Calculated properties

When Sr2ScVO6 (I4/m) is calculated with DFT (PBEsol) (remark: without LO-TO splitting), the top zone-centre optical mode is 801 1/cm. We ran PET-OMAD-S (machine-learned potential) on TiPtSiGe (Pmc21) (remark: doubtful: it relaxed to a cell whose proportions differ from the given one's by over 8%; without LO-TO splitting) and found that its top zone-centre optical mode is 398 1/cm. We ran MACE-MPA-0 (machine-learned potential) on CoAuIn4 (R-3m) (remark: without LO-TO splitting) and found that its top zone-centre optical mode is 194 1/cm. When Hf3ZrCN (Amm2) is calculated with DFT (PBEsol) (remark: without LO-TO splitting), the top zone-centre optical mode is 629 1/cm. When Sn2Ge2SeTe3 (Cm) is calculated with PET-OMat-S (machine-learned potential) (remark: without LO-TO splitting), the top zone-centre optical mode is 160 1/cm. We ran MACE-MPA-0 (machine-learned potential) on LiMnS2 (R-3m) (remark: not the ground state; without LO-TO splitting) and found that its top zone-centre optical mode is 284 1/cm. We ran PET-MAD-S 1.6 (machine-learned potential) on Nb3VC2N2 (P-6m2) (remark: without LO-TO splitting) and found that its top zone-centre optical mode is 724 1/cm. When Hf2TiC3 (P-3m1) is calculated with DFT (PBEsol) (remark: without LO-TO splitting), the top zone-centre optical mode is 693 1/cm. When Pt2Cu3 (R-3m) is calculated with EAM (force field) (remark: without LO-TO splitting), the top zone-centre optical mode is 255 1/cm. We ran PET-OMat-S (machine-learned potential) on Fe2CoNi (P4/mmm) (remark: without LO-TO splitting) and found that its top zone-centre optical mode is 253 1/cm. When ordered AlP0.4As0.6 (Cm) is calculated with PET-OMAD-S (machine-learned potential) (remark: without LO-TO splitting), the top zone-centre optical mode is 420 1/cm. When ordered In0.5Ga0.5Sb (P3m1) is calculated with PET-OMAD-S (machine-learned potential) (remark: without LO-TO splitting), the top zone-centre optical mode is 197 1/cm.